Simulation summary

## amorphous SiO2 bearing 4.1 silicon-bound CH3 groups per square nanometer, C atom (bonded to 3 H and Al; one of 2 alike) of intact adsorbed AlMe2(OiPr), coverage = 0.69/nm2
PBEsol ΔSCF on r2SCAN+rVV10 geometries results
remark: its lab check passed, but had no case like this; one small patch, and a learned potential made the glass
C 1s core ionization energy (relative to the vacuum level of the surface with no adsorbate, calibrated using one experimental peak): 288.06 eV